{"compound": "GeSbTe3", "system": "P substituting for Sb in a sheet, 1 in 8", "method": "MACE-MPA-0 (machine-learned potential)", "substitution energy [eV]": 0.88}
{"compound": "Y6AsS5", "space_group": "C2/m", "method": "HISS", "volume [Å³ per atom]": 21.4}
{"compound": "TaRuPtPd", "space_group": "Pmmm", "system": "neutral Pt antisite on the Ta site (Pt(Ta)), 32-atom cell, μi = μi(pure element)", "method": "PBEsol", "defect formation energy [eV]": 2.83}
{"compound": "V4Mo(0001)", "space_group": "R-3m", "system": "thickness t = 13.0 Å", "method": "r²SCAN+SOC", "surface energy [J/m²]": 3.23}
{"compound": "Y2Zr2O7", "space_group": "C2/m", "system": "substitutional N impurity at the O site (N(O)) (4-fold site), 1 out of 21", "method": "r2SCAN", "substitution energy [eV]": 5.65}
{"compound": "chalcopyrite CuBSe2", "space_group": "I-42d", "system": "Cl substituting for Se, 1 in 16", "method": "r2SCAN", "remark": "doubtful: the cells may differ in a second way, such as a distortion that only some of them made, so their differences needn't come from the stated change", "mean distance from the doped site to its 2 nearest neighbours [Å]": 2.176}
{"compound": "TaNbSn4", "space_group": "I4/mcm", "system": "neutral vacancy on the Sn sublattice (V(Sn)), 24-atom simulation cell", "method": "HSE06", "density of states within about 0.4 eV of the Fermi level [states/eV per atom]": 0.438}
{"compound": "Ti3Pd2PtGe2Si", "space_group": "Amm2", "method": "HSE06", "remark": "doubtful: the average over energy may be far from the value at the Fermi level itself, and can even change the other way", "density of states within about 0.4 eV of the Fermi level [states/eV per atom]": 0.388}
{"compound": "InGa4P2N2Sb", "space_group": "Cm", "method": "r2SCAN", "energy of mixing from InGa4P4Sb and InGa4N4Sb in the Cm structure [meV/atom]": 48.62}
{"compound": "HfSn2PtS8", "space_group": "P3m1", "system": "neutral Sn antisite on the S site (Sn(S)) (site 7 of 8), 36-atom simulation cell", "method": "HSE06", "remark": "doubtful", "calculated widest gap near the Fermi level [eV]": 0.406}
{"compound": "Ta2WMo3N4(110)", "space_group": "P4mm", "system": "thickness t = 8.5 Å", "method": "r2SCAN", "work function [eV]": 3.66}
{"compound": "SiS2", "space_group": "P21/c", "system": "substitutional Sb impurity at the Si site (Sb(Si)), 1 out of 12", "method": "r²SCAN+D4", "remark": "doubtful: it includes the strain energy of another functional's geometry", "substitution energy [eV]": 2.65}